DFT results

Within r²SCAN, Hf replacing Ga (Hf(Ga)) in beta-gallium oxide (charge +1, on the Ga site with 6 O at 1.94 to 2.07 Å, atom: Ga with 6 O at 1.92 to 2.13 Å, 3.1 Å from the defect) is found to have a Ga Bader charge q (ground state) of 2.00 e and a Δq_Bader(Ga) relative to the pristine bulk of 0.00 e.
The band of the bend of CH bonded to two C and Hf (the 2nd highest in wavenumber of 6 such; one mode per cell) at the reacting site after the step O-H* + O-Hf(C5H5)(NMe2)2* → (O)2Hf(C5H5)(NMe2)* + HNMe2 (earlier: HfCp(NMe2)3 binds at O-H and loses NMe2 as HNMe2) on a-SiO2 terminated by OH at an areal density of 4.1 nm⁻² (1.5 nm² surface cell) was studied in r2SCAN+rVV10 (remark: not checked against measurements; one small patch, and a learned potential made the glass; the product may have lower forms), where its infrared band strength per cell for out-of-plane polarisation equals 0.2 km/mol.
The reaction 1/2 S2(g) → S(surface) on initially bare NiAl(110), after adsorbing 4.3 S per nm² (0.92 nm² cell) was studied in rev-vdW-DF2//r2SCAN+rVV10 (remark: r2SCAN+rVV10 missed its lab check), where its average ΔE of reaction over the coverage range from zero to the present coverage equals -2.41 eV and its average ΔE of reaction over the coverage range from 1.1 per nm² to the present coverage equals -2.39 eV.
Within HSE, LaNi2In [Pmma] (r2SCAN structure, axes b < a < c) is found to have a mean Fermi velocity v_F of 5.91 ×10⁵ m/s.
Within LDA, polar orthorhombic (Pca21) Hf0.5Zr0.5O2 with Y on 18.8% of the cation sites and compensating vacancies on 4.69% of the O sites (stress-free, one quasi-random Hf13Zr13Y6O61 cell, single domain, axis 1 the long one and 3 along the polarization as counted from fluorite) (remark: not checked against measurements; the polar phase is strongly distorted; a more distorted form of the stress-free polar phase is lower) is found to have a piezoelectric coefficient d31 of 10.6 pm/V, a piezoelectric coefficient d32 of -3.6 pm/V, a piezoelectric coefficient d15 of 2.9 pm/V and a piezoelectric coefficient d24 of 14.2 pm/V.
Within r²SCAN, oxygen on the arsenic site near the Al2O3/In0.5Ga0.5As(001) interface (As-terminated In0.5Ga0.5As) (4.4 Å into the In0.5Ga0.5As from its upper (001) interface with Al2O3, arsenic-terminated (interface 1)) (remark: one site in one model; one charge is only metastable; includes a wider rearrangement of the stack; the same calculation in HSE06 missed its lab check) is found to have a trap energy E_T − E_V for the +1/-1 transition, with respect to the In0.5Ga0.5As valence band of 0.24 eV.
perovskite CaTiO3 with 1 Ti replaced by Nb and 1 O by N in a supercell of 8 formula units (most favorable arrangement found, cell and ions relaxed, space group P1, referred to pseudo-cubic axes a ≤ b ≤ c) was studied in r2SCAN+rVV10 (remark: not checked against measurements; functionals disagree on how polar it is; the cell is polar, so this may be a frozen ferroelectric's response; includes local shifts around the defects), where its point-charge polarization with formal ionic charges equals 11.7 μC/cm².
Within transition-state theory with Eckart tunneling on ωB97M-V//ωB97X-D3(BJ), the gas-phase reaction SiH2I2 + HCl → SiH2ClI + HI (remark: this method missed its lab check on rates) is found to have a decadic logarithm of the fraction of reactive collisions in the infinite-pressure limit at 100 °C of -23.7, a decadic logarithm of the fraction of reactive collisions in the infinite-pressure limit at 200 °C of -19.4, a decadic logarithm of the fraction of reactive collisions in the infinite-pressure limit at 300 °C of -16.6 and a decadic logarithm of the fraction of reactive collisions in the infinite-pressure limit at 400 °C of -14.6.
a substrate-free HfO2 film 8 cation layers thick, cut parallel to the (100) plane of the tetragonal P42/nmc crystal (Miller indices referred to a 3.6 × 3.6 × 5.2 Å cell, 3 H2O adsorbed per 37 Å² surface cell on each side) was studied in r2SCAN+rVV10 (remark: this method missed its lab check; it may have no barrier to the lower form; only metastable), where its E_surf (mean of both faces, relative to the crystal and free H2O at 0 K) equals -0.17 J/m^2.
the bond scission of adsorbed AlH3F that gives AlH3* and F* on ruthenium (0001) was studied in optB88-vdW//rev-vdW-DF2 (remark: the same calculation in rev-vdW-DF2 missed its lab check), where its E_TS − E_IS, with the adsorbed reactant as initial state equals 1.97 eV.
Within r²SCAN, an O atom (bonded to 1 Ga and 3 Zn; to 1 Ga and 2 Zn without the defect; 2.41 Å from the defect) at an O vacancy holding one H (charge -1; as H on metal; the missing O was bonded to 1 Ga and 2 Zn; nearest metals Zn at 1.6 Å, Zn at 1.7 Å, Zn at 2.1 Å, Zn at 2.2 Å and Zn at 3.3 Å) in amorphous InGaZnO_x (In/Ga/Zn molar ratio 1/1/4) (remark: not checked against measurements; a learned potential made the glass; it may ionize in a larger cell; metals trap two of the electrons, and in HSE06 such forms are almost never as stable as charge +1; includes a lasting rearrangement of the glass; without the cell's charged background, about 0.2 eV higher per unit of positive charge; with the core hole its sign may differ) is found to have an O 1s binding energy shift in the initial-state approximation, relative to the O mean in the pristine film of 0.12 eV and an O 1s binding energy shift without final-state effects, relative to the same atom in the absence of the defect of 0.08 eV.
Within LAK + Boltzmann transport, D019 Al3Y(0001) with a flat, clean surface (minimal surface repeat unit) (remark: the same calculation in r2SCAN missed its lab check on pure metals) is found to have a 1 - p (0 for a specular surface) of 0.310, a thickness-normalised excess resistivity Δρ·d for one surface of a thick film of 17.77 μΩ cm nm, a pre-relaxation diffuseness 1 - p of electron scattering (0 if perfectly specular) of 0.315 and a thickness-normalized surface resistivity contribution, Δρ·t per surface, thick film, hypothetical perfectly diffuse surface of 57.34 μΩ cm nm.
Within LAK on r2SCAN geometries, an In atom (bonded to 6 O at 2.05 to 2.26 Å) in In-Zn-O in the amorphous phase (In:Zn at. ratio 1:1) (melt-quench model no. 4, without defects) (remark: such values missed their lab check, which had only other elements; a learned potential made the glass) is found to have a ¹¹⁵In NQCC (C_Q) of -194 MHz.
An N atom (bonded to 1 H at 1.01 Å and 3 Ga at 1.95 to 1.96 Å; bonded to the added H; 3.5 Å into the GaN from the interface at the N face (000-1) of GaN) at interstitial H (charge +1; 2.5 Å into the GaN from the interface at the N face (000-1) of GaN) in a stack of SiO2 on the polar faces of GaN was studied in PBEsol ΔSCF on HSE06 geometries (remark: atoms' shifts narrowly missed their lab check; one small model of the interface), where its ΔE_B(N 1s) relative to the same atom in the defect-free system equals 1.05 eV, its initial-state N 1s binding energy shift relative to the same atom in the defect-free structure equals 0.59 eV and its ΔE_B^final(N 1s), screening term only, vs. the same atom without the defect equals 0.46 eV.
gaseous Sc(OH) (name: hydroxoscandium) was studied in PBE0-D3(BJ)//ωB97X-D3(BJ), where its singlet–triplet electronic energy gap (E_T − E_S) equals 0.10 eV.
one Na atom on a free-standing 1H-WSe2 monolayer with a top-bottom Se vacancy pair at the closest possible separation was studied in r2SCAN+rVV10 (remark: this method missed its lab check), where its adsorption energy at the most stable site, relative to the isolated atom (positive = bound) equals 1.97 eV, its relative energy of the permeation transition state (reference: isolated atom) equals 3.05 eV, its relative energy of the deepest site (zero: Na atom in its bulk) equals -0.84 eV, its energy relative to bulk Na at the transition state for passing through equals 4.19 eV, its energy of the lowest-energy site referenced to the adatom on the pristine sheet equals -1.17 eV and its E_TS for penetration vs. adatom on the pristine sheet equals 3.86 eV.